Computed values

MgPt6Ga8 (R-3)
functional: r²SCAN
electronic density of states N(E$_{F}$) with SO coupling: 0.21 per eV per atom

ScRhCuSn (F$\bar{4}$3m)
functional: r²SCAN
electronic density of states N(E$_{F}$) with SO coupling: 0.48 per eV per atom

Y$_{6}$PtCu$_{2}$ (Immm)
functional: r²SCAN
electronic density of states N(E$_{F}$) with SO coupling: 0.86 per eV per atom
E$_{coh}$ with spin-orbit coupling: 4.54 eV/atom

Ho3Ir2Ge3 (Cmcm)
functional: r²SCAN
electronic density of states N(E$_{F}$) with SO coupling: 0.35 per eV per atom